Calculated properties

orthorhombic La3AlO6 (space group Cmc21, #36) by r²SCAN → density of states effective mass for electrons 2.2 m_e, CB effective density of states at 300 K 8.4e+19 cm^-3, gap to the next-higher conduction band 0.18 eV, m_h 3.2 m_e, valence-band density-of-states effective mass 5.6 m_e, VB effective density of states at 300 K 3.4e+20 cm^-3
triclinic KMn(SeO4)2 (space group P-1, #2) by r²SCAN → density of states effective mass for electrons 16 m_e, CB effective density of states at 300 K 1.6e+21 cm^-3, energy separation to the next conduction band of the same spin 1.07 eV, m_h 5.5 m_e, valence-band density-of-states effective mass 7.5 m_e, VB effective density of states at 300 K 5.2e+20 cm^-3
C20H16CoN6O10 (space group P-1) by r²SCAN+rVV10 → density of states effective mass for electrons 10 m_e, CB effective density of states at 300 K 7.9e+20 cm^-3, energy separation to the next conduction band of the same spin 0.07 eV, E_CBM(opposite spin) − E_CBM 0.14 eV, valence-band density-of-states effective mass 11 m_e, VB effective density of states at 300 K 9e+20 cm^-3
NaSr3RuO6 (space group R-3c) by r²SCAN → density of states effective mass for electrons 14 m_e, CB effective density of states at 300 K 1.4e+21 cm^-3, energy separation to the next conduction band of the same spin 0.00 eV, m_h 7.0 m_e, valence-band density-of-states effective mass 16 m_e, VB effective density of states at 300 K 1.6e+21 cm^-3
triclinic C8H15ClN2O (space group P-1, #2) by r²SCAN+rVV10 → density of states effective mass for electrons 6.7 m_e, CB effective density of states at 300 K 4.3e+20 cm^-3, gap to the next-higher conduction band 0.09 eV, m_h 5.0 m_e, valence-band density-of-states effective mass 7.3 m_e, VB effective density of states at 300 K 4.9e+20 cm^-3
K2Np3O8(TeO3)2 (space group P-1) by r²SCAN → density of states effective mass for electrons 14 m_e, CB effective density of states at 300 K 1.3e+21 cm^-3, energy separation to the next conduction band of the same spin 0.02 eV, valence-band density-of-states effective mass 23 m_e, VB effective density of states at 300 K 2.8e+21 cm^-3, energy separation to the next valence band of the same spin 0.08 eV
orthorhombic Ca2GeS4 (space group Fddd, #70) by r²SCAN+rVV10 → density of states effective mass for electrons 0.83 m_e, CB effective density of states at 300 K 1.9e+19 cm^-3, gap to the next-higher conduction band 0.26 eV, m_h 1.1 m_e, valence-band density-of-states effective mass 1.8 m_e, VB effective density of states at 300 K 6.1e+19 cm^-3
orthorhombic RbSr2SbO5 (space group Immm, #71) by r²SCAN → density of states effective mass for electrons 0.45 m_e, CB effective density of states at 300 K 7.5e+18 cm^-3, gap to the next-higher conduction band 2.30 eV, m_h 3.6 m_e, valence-band density-of-states effective mass 8.6 m_e, VB effective density of states at 300 K 6.3e+20 cm^-3
hexagonal Mg3(BO3)F3 (space group P63/m, #176) by r²SCAN → density of states effective mass for electrons 0.52 m_e, CB effective density of states at 300 K 9.3e+18 cm^-3, gap to the next-higher conduction band 1.75 eV, m_h 47 m_e, valence-band density-of-states effective mass 37 m_e, VB effective density of states at 300 K 5.6e+21 cm^-3
rhombohedral Sr3LaMn2Ti2O12 (space group R-3m, #166) by r²SCAN+U → density of states effective mass for electrons 6.3 m_e, CB effective density of states at 300 K 3.9e+20 cm^-3, energy separation to the next conduction band of the same spin 0.00 eV, m_h 1.2 m_e, valence-band density-of-states effective mass 4.3 m_e, VB effective density of states at 300 K 2.2e+20 cm^-3
orthorhombic K3WF8 (space group Cmc21, #36) by r²SCAN+U → density of states effective mass for electrons 20 m_e, CB effective density of states at 300 K 2.3e+21 cm^-3, energy separation to the next conduction band of the same spin 0.00 eV, E_CBM(opposite spin) − E_CBM 0.59 eV, valence-band density-of-states effective mass 14 m_e, VB effective density of states at 300 K 1.4e+21 cm^-3
tetragonal ordered Mg0.5Cd0.5S (space group P4/mmm, #123) by r²SCAN → density of states effective mass for electrons 0.24 m_e, CB effective density of states at 300 K 2.9e+18 cm^-3, gap to the next-higher conduction band 1.82 eV, m_h 0.51 m_e, valence-band density-of-states effective mass 1.8 m_e, VB effective density of states at 300 K 5.9e+19 cm^-3
KLiHgS2 (space group I-4m2) by r²SCAN → density of states effective mass for electrons 0.24 m_e, CB effective density of states at 300 K 2.9e+18 cm^-3, gap to the next-higher conduction band 2.49 eV, m_h 0.76 m_e, valence-band density-of-states effective mass 1.2 m_e, VB effective density of states at 300 K 3.4e+19 cm^-3
NaLi4I5 (space group I4/mmm) by r²SCAN+rVV10 → density of states effective mass for electrons 0.49 m_e, CB effective density of states at 300 K 8.7e+18 cm^-3, gap to the next-higher conduction band 0.08 eV, m_h 1.5 m_e, valence-band density-of-states effective mass 5.3 m_e, VB effective density of states at 300 K 3.1e+20 cm^-3
monoclinic Li3Mg2BrO6 (space group C2/m, #12) by r²SCAN → density of states effective mass for electrons 1.8 m_e, CB effective density of states at 300 K 6e+19 cm^-3, gap to the next-higher conduction band 0.44 eV, m_h 2.0 m_e, valence-band density-of-states effective mass 4.6 m_e, VB effective density of states at 300 K 2.5e+20 cm^-3
monoclinic Hg3SnTe2Cl6 (space group C2/m, #12) by r²SCAN+rVV10 → density of states effective mass for electrons 0.36 m_e, CB effective density of states at 300 K 5.5e+18 cm^-3, gap to the next-higher conduction band 0.80 eV, m_h 2.2 m_e, valence-band density-of-states effective mass 5.7 m_e, VB effective density of states at 300 K 3.4e+20 cm^-3
orthorhombic Ba5ZrN4F2 (space group Amm2, #38) by r²SCAN → density of states effective mass for electrons 0.68 m_e, CB effective density of states at 300 K 1.4e+19 cm^-3, gap to the next-higher conduction band 0.80 eV, m_h 1.4 m_e, valence-band density-of-states effective mass 2.4 m_e, VB effective density of states at 300 K 9e+19 cm^-3
FrAuSe2 (space group P4/mbm) by r²SCAN+rVV10 → density of states effective mass for electrons 2.0 m_e, CB effective density of states at 300 K 7.4e+19 cm^-3, gap to the next-higher conduction band 0.00 eV, m_h 0.95 m_e, valence-band density-of-states effective mass 1.6 m_e, VB effective density of states at 300 K 5.1e+19 cm^-3
trigonal GaSiO3 (space group P-31m, #162) by r²SCAN → density of states effective mass for electrons 0.42 m_e, CB effective density of states at 300 K 6.9e+18 cm^-3, gap to the next-higher conduction band 1.92 eV, m_h 0.66 m_e, valence-band density-of-states effective mass 0.89 m_e, VB effective density of states at 300 K 2.1e+19 cm^-3
orthorhombic K2AgAlAs2 (space group Ibam, #72) by r²SCAN+rVV10 → density of states effective mass for electrons 0.16 m_e, CB effective density of states at 300 K 1.6e+18 cm^-3, gap to the next-higher conduction band 0.45 eV, m_h 0.50 m_e, valence-band density-of-states effective mass 1.2 m_e, VB effective density of states at 300 K 3.5e+19 cm^-3
orthorhombic Pb4Hf2Sb2O13 (space group Imm2, #44) by r²SCAN → density of states effective mass for electrons 0.36 m_e, CB effective density of states at 300 K 5.5e+18 cm^-3, gap to the next-higher conduction band 1.79 eV, m_h 1.4 m_e, valence-band density-of-states effective mass 1.6 m_e, VB effective density of states at 300 K 4.9e+19 cm^-3
triclinic K2InTiI6 (space group P1, #1) by r²SCAN+U+rVV10 → density of states effective mass for electrons 5.8 m_e, CB effective density of states at 300 K 3.5e+20 cm^-3, energy separation to the next conduction band of the same spin 0.09 eV, m_h 2.0 m_e, valence-band density-of-states effective mass 3.0 m_e, VB effective density of states at 300 K 1.3e+20 cm^-3
SrLaO2I (space group Cmcm) by r²SCAN+rVV10 → density of states effective mass for electrons 1.8 m_e, CB effective density of states at 300 K 6.1e+19 cm^-3, gap to the next-higher conduction band 0.07 eV, m_h 2.4 m_e, valence-band density-of-states effective mass 8.1 m_e, VB effective density of states at 300 K 5.7e+20 cm^-3
K5CoO2S (space group P4/mmm) by r²SCAN+rVV10 → density of states effective mass for electrons 1.5 m_e, CB effective density of states at 300 K 4.6e+19 cm^-3, energy separation to the next conduction band of the same spin 0.00 eV, m_h 26 m_e, valence-band density-of-states effective mass 12 m_e, VB effective density of states at 300 K 1.1e+21 cm^-3